{"compound": "bare GaN(10-10)", "system": "surface Ga atom (bonded to 4 N, and to Hf of the adsorbate; 1.2 Å below the adsorbate-free surface's top heavy atom) beside the adsorbed product of the step HfCl4 → HfCl3* + Cl*, coverage 1.01 per nm²", "method": "PBEsol ΔSCF on r²SCAN+rVV10 geometries", "remark": "its lab check passed, but had no case like this; the product may have lower forms", "core-level Ga 2p3/2 binding-energy shift (relative to the substrate's own line) [eV]": 0.48}
{"compound": "gaseous WCl5", "system": "name: tungsten pentachloride", "method": "CCSD(T)//ωB97X-D3(BJ)", "remark": "not checked against measurements", "vertical ionization energy [eV]": 8.68, "adiabatic ionization energy [eV]": 8.62, "vertical electron affinity [eV]": 3.17, "adiabatic electron affinity [eV]": 3.46, "anion vertical detachment energy [eV]": 3.63}
{"compound": "gaseous Si(NMe2)(OMe)", "system": "name: (dimethylamido)(methoxo)silicon", "method": "binary-encounter-Bethe (BEB) theory on Hartree-Fock orbitals with an ωB97M-V threshold", "remark": "not checked against measurements", "peak total electron-impact ionization cross section [Å²]": 15.0, "electron energy at the peak of the ionization cross section [eV]": 75}
{"compound": "interstitial O in amorphous In-Ga-Zn oxide (In:Ga:Zn = 3:1:1)", "system": "at a site where it rests at charge 0 as a peroxide ion, with O bonded to Ga at 1.89 Å, In at 2.23 Å, and O bonded to Zn at 2.03 Å, In at 2.24 Å, Fermi level at the conduction band minimum, against ½O2", "method": "DD-PBE0", "remark": "a learned potential made the glass; not checked against measurements, and a related check on crystals missed; a single hole may be bound too weakly; one site in one model", "formation energy (charge -1) [eV]": 0.38}
{"compound": "the gas-phase dissociative electron attachment e⁻ + SiCl(OH)2 → Si(OH)2 + Cl⁻", "method": "PBE0-D3(BJ)//ωB97X-D3(BJ)", "remark": "not checked against measurements", "thermochemical threshold energy at 0 K [eV]": -0.63}
{"compound": "amorphous Si3N4 with 4.3 NH2 and 4.3 NH per nm²", "system": "reaction N-H* + SiH(NMe2)3 → N-Si(NMe2)3* + H2 (SiH(NMe2)3 = tris(dimethylamino)silane), 1.16 nm² cell", "method": "ωB97M-V//r²SCAN+rVV10", "remark": "r2SCAN+rVV10 missed its lab check on barriers; its edge-sharing tetrahedra may be unusually reactive; one patch of a glass that a learned potential made; the slab has a lower form", "transition-state energy (relative to the separated reactants) [eV]": 1.08}
{"compound": "two layers of pseudomorphic Ir on Ru(0001)", "method": "PBEsol", "remark": "the added element's arrangement is assumed", "work function [eV]": 5.7}
{"compound": "cobalt monosilicide (CoSi)", "space_group": "P2_13, No. 198", "system": "free-standing 0.78 nm diameter [100] nanowire, 20 atoms per unit cell, composition Co10Si10, T = 300 K, transport along the wire axis", "method": "RPBE on rescaled r²SCAN geometries", "remark": "not checked against measurements; functionals differ widely on its moments; another spin state competes", "ballistic conductance [G₀]": 2.09, "ballistic conductance per cross-sectional area [×10¹⁵ S/m²]": 0.327, "ratio to the bulk's ballistic conductance per area": 4.34, "ratio to the bulk's conductivity (at the same constant relaxation time)": 4.57, "share of the ballistic conductance in the majority spin channel [%]": 51}